La2CdNiO6 (P21/c) by derived from HSE06, and from the study of doping limits (r²SCAN, against HSE06's band edges) -> span between the two doping limits 1.10 eV
rhombohedral Al₄Cu₃PS₆ (R3, No. 146) by derived from HSE06, and from the study of doping limits (r²SCAN, against HSE06's band edges) -> span between the two doping limits 1.24 eV
monoclinic Al₂Te₃ (Cc, No. 9) by derived from HSE06, and from the study of doping limits (r²SCAN, against HSE06's band edges) -> span between the two doping limits 1.82 eV
rock-salt NY by derived from HSE06, and from the study of doping limits (r²SCAN, against HSE06's band edges) -> span between the two doping limits 3.45 eV
MgGa3GeP5 (I-42d) by derived from HSE06, and from the study of doping limits (r²SCAN, against HSE06's band edges) -> span between the two doping limits 0.36 eV
monoclinic Ge₃Li₄Mg₄Se₁₂ (Pc, No. 7) by derived from HSE06, and from the study of doping limits (r²SCAN, against HSE06's band edges) -> span between the two doping limits 0.49 eV
Cu2ZnSnTeSe3 (Cm) by derived from HSE06, and from the study of doping limits (r²SCAN+rVV10, against HSE06's band edges) -> span between the two doping limits 0.41 eV
monoclinic Ag₂HgS₄Si (Pc, No. 7) by derived from HSE06, and from the study of doping limits (r²SCAN, against HSE06's band edges) -> span between the two doping limits 0.88 eV
trigonal Al₃₅H₃P₃₆ (P3m1, No. 156) by derived from HSE06, and from the study of doping limits (r²SCAN, against HSE06's band edges) -> span between the two doping limits 0.50 eV
orthorhombic AlGeLi₃Se₅ (Pna2₁, No. 33) by derived from HSE06, and from the study of doping limits (r²SCAN, against HSE06's band edges) -> span between the two doping limits 1.34 eV
orthorhombic GaInS₃ (Cmc2₁, No. 36) by derived from HSE06, and from the study of doping limits (r²SCAN+rVV10, against HSE06's band edges) -> span between the two doping limits 2.11 eV
hexagonal N₂WZn (P6₃/mmc, No. 194) by derived from HSE06, and from the study of doping limits (r²SCAN, against HSE06's band edges) -> span between the two doping limits 0.78 eV
Hg2ZnSe3 (Cc) by derived from HSE06, and from the study of doping limits (r²SCAN+rVV10, against HSE06's band edges) -> span between the two doping limits 1.34 eV
trigonal CaF₂KNSr (P3m1, No. 156) by derived from HSE06, and from the study of doping limits (r²SCAN, against HSE06's band edges) -> span between the two doping limits 0.70 eV
MgCdS2 (P-4m2) by derived from HSE06, and from the study of doping limits (r²SCAN, against HSE06's band edges) -> span between the two doping limits 3.30 eV
orthorhombic Cu₂KNbSe₄ (Ama2, No. 40) by derived from HSE06, and from the study of doping limits (r²SCAN+rVV10, against HSE06's band edges) -> span between the two doping limits 1.94 eV
monoclinic AgHgO₄V (C2/c, No. 15) by derived from HSE06, and from the study of doping limits (r²SCAN, against HSE06's band edges) -> span between the two doping limits 0.62 eV
monoclinic Ag₂Ga₃Mg₂NaS₈ (Pc, No. 7) by derived from HSE06, and from the study of doping limits (r²SCAN, against HSE06's band edges) -> span between the two doping limits 1.31 eV
tetragonal GaMg₂NaTe₄ (I-4, No. 82) by derived from HSE06, and from the study of doping limits (r²SCAN+rVV10, against HSE06's band edges) -> span between the two doping limits 0.37 eV
orthorhombic InLaS₃SeSr (Pmc2₁, No. 26) by derived from HSE06, and from the study of doping limits (r²SCAN+rVV10, against HSE06's band edges) -> span between the two doping limits 0.76 eV
tetragonal Al₂Ge₃Mg₃P₈ (P-4, No. 81) by derived from HSE06, and from the study of doping limits (r²SCAN, against HSE06's band edges) -> span between the two doping limits 0.29 eV